Computed values

compound & system & method & remark & Zr 3d5/2 core-level binding energy (CLBE, from the surface's pre-adsorption vacuum level, aligned to one measured peak) [eV] \\
\hline
monoclinic ZrO$_2$($\bar{1}$11) hydroxylated to 4.5 bridged OH groups/nm² & surface Zr atom (bonded to 6 O, and to Cl of the adsorbate; 1.7 Å below the adsorbate-free surface's top heavy atom; one of 2 alike) beside intact adsorbed Si(nPr)Cl3, surface concentration Γ = 0.75 nm⁻² & r²SCAN ΔSCF on r²SCAN+rVV10 geometries & its lab check passed, but had no case like this; partly dissociated, with a bond stretched by over 18%; its calibration, in a metal, may not carry over; at best metastable, as a reacted form is lower; a bond of the surface opens; less sure for a transition metal in a compound & 186.32 \\